1. V<sub>6</sub>BiSb<sub>3</sub> (R3m, #160): PET-MAD-S 1.6 (machine-learned potential) (remark: doubtful: the cell and its end members may not have kept one structure) excess enthalpy over a mechanical mixture of R-3m V<sub>3</sub>Sb<sub>2</sub> and R-3m V<sub>3</sub>Bi<sub>2</sub> 8.085 meV atom⁻¹